CsK₂Cu₃P₂ in R3̄m was studied in DFT-HSE06, where its calculated Eg (direct) equals 1.99 eV.
Janus SnSeS in P3m1 was studied in r2SCAN+rVV10, where its calculated Eg (direct) equals 1.73 eV.
HgB2S4 in P21/c was studied in DFT-HSE06, where its calculated Eg (direct) equals 3.14 eV.
Na₃AlAs₂ in Ibam was studied in DFT-HSE06, where its calculated Eg (direct) equals 1.77 eV.
Within r2SCANh, sodium tetrathiostannate (Na₄SnS₄) in P4̄2₁c is found to have a calculated Eg (direct) of 3.28 eV, a calculated band-gap energy (incl. SOC) of 3.28 eV, a crystal density of 2.65 g/cm³ and an energy above the lowest-energy combination of other phases of -33 meV/atom. Experiment gives it a density of 2.64 g/cm³ (tetragonal, experimental density). Experiment gives Na4SnS4 (tetragonal, second modification) a band gap of 3.25 eV.
Ag₃FeSc₃RhO₉ in P3m1 was studied in r2SCAN+U, where its calculated Eg (direct) equals 1.23 eV.
Within r2SCAN+rVV10, cesium hexachlorotantalate (CsTaCl₆) in P4/nmm is found to have a calculated Eg (direct) of 3.08 eV.
Within DFT-HSE06, double perovskite Ba₂ScNbO₆ is found to have a calculated Eg (direct) of 4.23 eV.